Simulation summary

| formula | symmetry | functional | surface energy σ [J m⁻²] |
|---|---|---|---|
| monoclinic HfTa3N6(013) | P21/m | r2SCAN meta-GGA | 1.74 |